First-principles data

| crystal | space group | case | method | remark | VBM depth below vacuum [eV] | measured |
|---|---|---|---|---|---|---|
| CaBi2O4 | R-3m | sheet, 1 layer | rev-vdW-DF2 | - | 4.74 | - |
| (100) SrScIn surface | P4/nmm, tetragonal | 9.8 Å film | r²SCAN+SOC | - | 3.17 | - |
| (110) ZB InP surface | - | 18.7 Å film | HSE06 | - | 5.60 | ionisation energy = 5.69 eV ((110) face, photothreshold) |
| KHSeO3 | P-1 | (110) surface, 10.0 Å film | HISS | - | 7.88 | - |
| (100) Rb<sub>2</sub>VCl<sub>3</sub>F surface | Immm, orthorhombic | 10.5 Å film | r2SCAN | not the ground state | 2.78 | - |
| ZrSe<sub>2</sub>I<sub>2</sub> | - | nanosheet | r2SCAN | - | 6.09 | - |
| Zr<sub>3</sub>S<sub>5</sub>Te | - | nanosheet | WC | - | 5.98 | - |
| (010) ordered Cd<sub>0.25</sub>Zn<sub>0.75</sub>S surface | Pmn2<sub>1</sub>, orthorhombic | 13.4 Å film | LDA | - | 6.02 | - |
| CuAlSTe | Cc | (010) surface, 11.9 Å film | HSE03 | - | 5.75 | - |
| GeHfO3 | R3m | (11-20) surface, 8.6 Å film | HSE06 | - | 6.40 | - |
| (010) ordered In<sub>0.25</sub>Al<sub>0.75</sub>P<sub>0.5</sub>As<sub>0.5</sub> surface | Cm, monoclinic | 6.0 Å film | PBEsol | - | 5.44 | - |
| (001) BaBiBO<sub>4</sub> surface | C2/m, monoclinic | 12.8 Å film | r2SCAN | - | 5.63 | - |
| (010) NaC surface | Immm, orthorhombic | 8.1 Å film | HSE12 | - | 6.28 | - |
| (100) K<sub>2</sub>PtH<sub>4</sub> surface | P4<sub>2</sub>/mnm, tetragonal | 11.1 Å film | MS2 | - | 4.66 | - |
| (010) CuAlSeTe surface | Cc, monoclinic | 8.2 Å film | r2SCAN | - | 5.29 | - |
| Li2BrI | I-42d | (110) surface, 6.4 Å film | HSE06 | - | 7.26 | - |